Computed values

Q: What does LDA give for cubic Mn3InC in Pm-3m, cubic?
A: The density of electronic states g(E) within roughly 0.4 eV on either side of the Fermi level is 1.133 states/eV per atom, the spin polarisation near the Fermi level is -31.38 % and the maximum spin magnetic moment on a single atom is 2.126 μ_B.

Q: What does PET-MAD-S 1.6 (machine-learned potential) give for tetragonal Rh4PtAl5 in P4/mmm, tetragonal?
A: The G_H is 80.20 GPa, the VRH-averaged elastic modulus E is 208.4 GPa, the single-crystal elastic constant C11 is 240.5 GPa, the single-crystal elastic constant C12 is 136.2 GPa, the single-crystal elastic constant C13 is 141.3 GPa and the single-crystal elastic constant C33 is 236.7 GPa.

Q: What does r2SCAN+D3(BJ) give for rhombohedral TiSnPtS6 in R3, rhombohedral (remark: without LO-TO splitting)?
A: The ω_max(Γ) is 336 cm^-1.

Task: estimate the PBEsol result for trigonal HfZrPtSe6 in P3m1, trigonal (remark: doubtful: it includes the strain energy of another functional's geometry).
Answer: enthalpy of formation -1.01 eV/atom